Computed values

At the r2SCAN molecular dynamics level, the recoil ejection of SiBr from the surface of β-Si3N4(0001) with 6.0 NH2 and 6.0 NH per nm², then modified (NH2 replaced by Br: 0.7 per nm²) (kick along the outward normal to the group SiBr as a whole, which has 3 Si-N bonds to the surface and whose Si lies 2.30 Å below the highest atom, 1.50 nm² cell at 0 K, one trajectory after a recoil of 64.16 eV, the departing fragment being the kicked atoms with any ligands that hung on them, less any that have broken away) shows a greatest force pulling the departing fragment back of 9.01 eV/Å and a rise of the departing fragment at the greatest force of 0.97 Å.